Computed values

According to DFT (PBEsol), Pb2CuWO6 (Fm-3m) has a D(E) averaged from about 0.2 eV below to about 0.2 eV above EF of 0.199 states/eV per atom, an electron spin polarization in an energy window around EF of -94.41 % and a maximum local spin moment of 0.641 Bohr magnetons.
According to optB86b-vdW, LiNbIrAl (F-43m) has a formation energy from the elements of -0.65 eV/atom.
At the vdW-DF2 level, Ir2NbGe2 (I4/mmm) shows a formation energy from the elements of 0.12 eV/atom.
At the PET-OMat-S (machine-learned potential) level, Hf2SiGe (Pmc21) (remark: without LO-TO splitting) shows an ω_max(Γ) of 337 cm^-1.
According to DFT (PBEsol), SrCu2S2 (I4/mmm) has an elastic stiffness constant C13 of 53.48 GPa, an elastic stiffness constant C33 of 136.3 GPa, an elastic stiffness constant C44 of 19.62 GPa, a Poisson's ratio (Hill) of 0.331, a polycrystalline longitudinal sound velocity of 4.758 km s⁻¹ and an isotropic aggregate VS of 2.393 km s⁻¹.
At the DFT (PBEsol) level, Hg4SSe2Te (P4mm) shows a ρ of 9.858 g/cm^3, a nearest-neighbor distance averaged over all atoms of 2.763 Å, a cell length a of 4.050 Å, a c lattice constant of 11.50 Å and an average Hg-site bond length (first coordination sphere) of 2.854 Å.
At the DFT (PBEsol) level, ZnIn2GeAs4 (I-42m) (lattice fixed to that of ZnIn2SnAs4) shows a nearest-neighbor distance averaged over all atoms of 2.546 Å and a mean distance d_avg of the 4 nearest atoms from the Ge site of 2.503 Å.
According to PBEsol+D3(BJ), RbKCdO2 (I4mm) ((001) biaxial strain, ε = +1.5%) has a harmonic mean of the directional hole effective masses of 1.838 mₑ, an E_strain of 1.456 meV per atom and a mean biaxial stress (tension positive) of 0.708 GPa.
According to DFT (PBEsol), Fe4Ag3Pt2 (Imm2) (lattice fixed to that of Fe4Ni3Pt2) has a net magnetic moment μ of 1.13 μB per atom.
According to GLLB-SC, Pb4H6Cl10Si4 (P-1) (uniaxial ε_[100] = -3.6%, ε⊥ = 0) (remark: doubtful) has a harmonic mean of the directional hole effective masses of 6.027 mₑ.
According to PET-OMat-S (machine-learned potential), Cr3NiP4 (P-1) (remark: not the ground state) has a formation energy from the elements of -0.51 eV/atom.
At the SCAN level, MnGaO3 (P6_3/mmc) shows a net magnetic moment μ of 0.80 μB per atom.
At the hybrid DFT (HSE06) level, Ba4SiGe3 (Cm) shows a cell volume per atom of 32.7 Å^3/atom.
According to DFT (r2SCAN), Ba2GaNbO6 (P4/mmm) ([100] axis strained uniaxially by -1.6%) has an E_strain of 2.805 meV per atom and a uniaxial stress (tension positive) of -4.299 GPa.
At the hybrid DFT (HSE06) level, Pb6SnSSe6 (R3m) shows a computed band-gap energy of 0.45 eV.
According to PET-OMat-S (machine-learned potential), C2H6Mg (P2_1/c) (remark: doubtful: it includes the strain energy of another functional's geometry) has a formation energy from the elements of -0.13 eV/atom.